Calculated properties

amorphous selenium was studied in r²SCAN+rVV10 (remark: a learned potential made the glass; this method failed its lab check; its conductivities tend to be low), where its Allen-Feldman thermal conductivity at 300 K equals 0.132 W/(m K) and its thermal diffusivity at 300 K equals 0.105 mm²/s.